tetragonal TiPtAl₅ in P4/mmm was studied in PBEsol, where its volume equals 16.2 Å³/atom.

Within r2SCAN, monoclinic CsKScBiSe₄ in P2/m is found to have a density of 5.099 g/cm³, a mean distance to the nearest neighbour of 2.955 Å, a lattice constant a of 7.316 Å, a lattice constant b of 4.148 Å, a lattice constant c of 8.301 Å and a β of the conventional cell of 106.5 °.

Within WC, Hg2GeTe4 in I-4 (remark: doubtful: it includes the strain energy of another functional's geometry) is found to have an energy of formation of -0.09 eV/atom.

Within PET-OMat-S (machine-learned potential), orthorhombic TaNbMo₂P₄ in Amm2 is found to have a shear modulus (Hill average) of 125.2 GPa, a Young's modulus (Hill average) of 309.4 GPa, a Poisson's ratio (Hill average) of 0.236, a longitudinal speed of sound in a polycrystal of 6.720 km/s, a transverse speed of sound in a polycrystal of 3.951 km/s and an elastic Debye temperature of 525.6 K.

Sc2SnTe in C2/m was studied in r2SCAN, where its density of states within about 0.4 eV of the Fermi level equals 0.245 states/eV per atom and its highest zone-centre vibration of the computed cell equals 220.7 cm⁻¹.

monoclinic CoAsO₄ in C2/m ((100) biaxial strain, ε_∥ = +2.4%, ε_⊥ = 0) was studied in HISS, where its theoretical smallest direct gap equals 5.182 eV.

In2PbI3Cl3 in P1 was studied in HSE06 (remark: doubtful: it includes the strain energy of another functional's geometry), where its energy of mixing from In2PbI6 and In2PbCl6 in the R3 structure equals 24.46 meV/atom.

triclinic LiCuGa₂Se₃S in P1 was studied in rMS-RPBEl (remark: doubtful: it includes the strain energy of another functional's geometry), where its energy of formation equals -0.65 eV/atom.

Within r²SCAN+SOC, monoclinic CsRb₃Br₈ in Cm is found to have a volume of 42.8 Å³/atom.

Within SOGGA, RaSrSe2 in R-3m is found to have a volume of 33.6 Å³/atom.

Within LDA, orthorhombic CrNi₅ in Cmmm (using the WNi₅ cell parameters) is found to have a density of states within about 0.2 eV of the Fermi level of 1.658 states/eV per atom, a spin polarisation near the Fermi level of 30.11 % and a largest spin moment on one atom of 1.406 μB.

ilmenite cadmium metastannate ((101̄0) biaxial strain, ε_∥ = +2.4%, ε_⊥ = 0) was studied in PBEsol, where its lowest optical phonon at the zone centre (negative if imaginary) equals 90.04 cm⁻¹.